Task: estimate the PBE+D3(BJ) result for hexagonal W<sub>3</sub>NbS<sub>8</sub> [P-6m2] (biaxially strained by -3% in the (0001) plane, cell otherwise fixed).
Answer: ⟨d<sub>NN</sub>⟩ 2.401 Å, distance from niobium to the closest atom in its first coordination shell 2.423 Å and distance from Nb to its farthest first-shell neighbor 2.423 Å

Task: estimate the revPBE result for B2 AlRu [Pm-3m].
Answer: electronic DOS in a window of about ±0.2 eV centered on the Fermi energy 0.830 states/eV per atom and Fermi velocity averaged over the Fermi surface 5.337 10⁵ m/s

Q: What does DFT (PBE) give for cubic Cu<sub>8</sub>Ni<sub>3</sub>Co [Pm-3m] (biaxial ε<sub>∥</sub> = -3.6%, (110) plane)?
A: The density ρ is 7.603 g cm⁻³, the ⟨d<sub>NN</sub>⟩ is 2.337 Å, the distance from cobalt to the closest atom in its first coordination shell is 2.346 Å, the distance from Co to its farthest first-shell neighbor is 2.403 Å and the strain component in the direction normal to (110) is 4.764 %.

Task: estimate the r2SCAN meta-GGA result for hexagonal PtMg<sub>2</sub> [P6<sub>2</sub>22] (biaxial ε<sub>∥</sub> = -1%, (10-10) plane).
Answer: electronic DOS in a window of about ±0.4 eV centered on the Fermi energy 0.326 states/eV per atom, strain-induced change in total energy 1.979 meV per atom and average of the two in-plane principal stresses (tension taken as positive) -1.734 GPa